Simulation summary

With r2SCAN+rVV10 shifted to the HSE06 gap, we obtain for Na8Bi2Te (space group Immm, no. 71) a refractive index at 589 nm (along a) of 3.43, a refractive index at 589 nm (along b) of 3.77 and a refractive index at 589 nm (along c) of 3.47. Calculations on Cu4Au5Ga (space group P4/mmm, no. 123) with r2SCAN yield a mean Bader basin volume (Cu) of 10.9 Å³, a mean Bader basin volume (Au) of 18.6 Å³ and a mean Bader basin volume (Ga) of 12.6 Å³. With r2SCAN, we obtain for W2Mn3Si (space group R-3m, no. 166) a volume of 12.7 Å³/atom. With r2SCAN, we obtain for Sr2AuGa3Sn4 (space group P-4m2, no. 115) a unscreened plasma energy of free electrons of 5.16 eV, a least unscreened plasma energy over polarisations of 1.80 eV, a lowest plasmon of 12.08 eV, a sunlight absorbed by an opaque piece of 37 %, a daylight through a 10 nm film of 18 % and a width of hyperbolic range of 0.19 eV. Calculations on ZrNiRuZn (space group Pmmm, no. 47) with r2SCAN yield a states at the Fermi level of 0.18 per eV per atom. Calculations on Tl2PuI4Br2 (space group P-1, no. 2) with r2SCAN+U yield a nearest neighbours (Pu–Br) of 2.77 Å, a nearest neighbours (Pu–I) of 3.00 Å and a nearest neighbours (Tl–Br) of 3.33 Å. With GW (G0W0@HSE06), we obtain for Hg2CdTe2Se (space group Cmc21, no. 36) a theoretical least direct gap of 0.57 eV, a quasiparticle weight at valence top of 0.73 and a quasiparticle weight at conduction bottom of 0.76. Calculations on Sc7Te (space group Cmcm) with r2SCAN yield a bulk modulus of 62 GPa. Calculations on Ca3LaTi4O12 (space group Pm, no. 6) with r2SCAN+U yield a mean Bader basin volume (Ca) of 11.5 Å³, a mean Bader basin volume (La) of 16.9 Å³, a mean Bader basin volume (Ti) of 6.9 Å³ and a mean Bader basin volume (O) of 12.6 Å³. With r2SCAN, we obtain for Ni2S3 (space group R-3c, no. 167) (remark: metallic, and in good metals electrons carry most of the heat) a bulk over shear modulus of 2.15, a longitudinal sound speed of 6.11 km/s, a transverse sound speed of 3.28 km/s, a mean sound speed of 3.66 km/s, a Debye temperature of 443 K and a minimum lattice thermal conductivity of 1.2 W/(m K). With r2SCAN, we obtain for HfTaCAs (space group P-6m2, no. 187) a states at the Fermi level per eV per atom of its element (Hf 5d) of 0.18, a states at the Fermi level per eV per atom of its element (Ta 5d) of 0.34, a states at the Fermi level per eV per atom of its element (C 2p) of 0.029, a states at the Fermi level per eV per atom of its element (As 4s) of 0.007 and a states at the Fermi level per eV per atom of its element (As 4p) of 0.037. Calculations on Zn5Ga (space group Amm2) with r2SCAN yield an elastic constant (C11) of 57.8 GPa, an elastic constant (C12) of 49.1 GPa, an elastic constant (C13) of 58.3 GPa, an elastic constant (C22) of 162 GPa, an elastic constant (C23) of 66.7 GPa and an elastic constant (C33) of 169 GPa. With r2SCAN+SOC, we obtain for MnCoNiAl (space group F-43m, no. 216) an orbital moments (spins along a, Mn) of 0.009 μB, an orbital moments (spins along a, Co) of 0.033 μB and an orbital moments (spins along a, Ni) of 0.025 μB. Calculations on Sc2TeSe (space group P-6m2) with r2SCAN yield a nearest neighbours (Sc–Se) of 2.78 Å and a nearest neighbours (Sc–Te) of 2.92 Å. Calculations on ScMgCu2Ga2 (space group P-3m1, no. 164) with r2SCAN yield a unscreened plasma energy of free electrons of 5.86 eV, a least unscreened plasma energy over polarisations of 5.28 eV, a lowest plasmon of 13.76 eV, a plasmonic quality −ε1/ε2 at 633 nm of 0.26, a sunlight absorbed by an opaque piece of 39 % and a daylight through a 10 nm film of 37 %. With r2SCAN, we obtain for Nb6SnSb (space group Amm2, no. 38) a states at the Fermi level per eV per atom of its element (Nb 4d) of 0.62, a states at the Fermi level per eV per atom of its element (Sn 5s) of 0.014, a states at the Fermi level per eV per atom of its element (Sn 5p) of 0.21, a states at the Fermi level per eV per atom of its element (Sb 5s) of 0.015 and a states at the Fermi level per eV per atom of its element (Sb 5p) of 0.15.